Computed values

wurtzite AlN in P6_3mc, no. 186, Re_Al defect, charge -1, spin 5/2, about C3v symmetry, nucleus: N with 3 Al at 1.85 Å and 1 Re at 2.09 Å, 2.09 Å from the atom with the most spin | r2SCAN on HSE06 geometries | ¹⁴N nuclear quadrupole coupling constant 0.93 MHz | Voronoi spin population of the atom 0.203 electrons
HfO2 in Pca2_1, no. 29, (H_i–N_O) defect complex, charge +1, spin 1/2, on the O site with 3 Hf at a mean 2.10 Å, about C1 symmetry, nucleus: N with 1 H at 1.02 Å and 3 Hf at 2.13 to 2.49 Å, part of the defect and with the most spin | DD-PBE0 on HSE06 geometries (remark: this charge is never the stable one; the electron may be partly the host's own; the sign means little, as η is near 1) | ¹⁴N nuclear quadrupole coupling constant -4.39 MHz